DFT results

According to PET-OMat-S (machine-learned potential), CaNiSi₂ (calcium nickel silicide) (space group Cmmm) has a G_VRH of 59.02 GPa, a Hill Young's modulus EH of 145.8 GPa, a relative total energy (Cmcm phase taken as zero) of 41.33 meV atom⁻¹, a polycrystalline Poisson's ratio ν (Hill average) of 0.235, a polycrystalline longitudinal sound velocity of 6.696 km/s and a polycrystalline transverse sound velocity of 3.939 km/s.

According to PBEsol+DMFT, V₂RhPt intermetallic (space group Cmmm) has a calculated E_gap of 0.00 eV.